Calculated properties

Cd4SnSiO8 (P3m1) by PBEsol -> hole effective mass m_h* harmonically averaged over directions 1.419 mₑ
LuOF (R-3m), on the lattice of DyOF by PBEsol+SOC -> calculated minimum direct energy gap 4.734 eV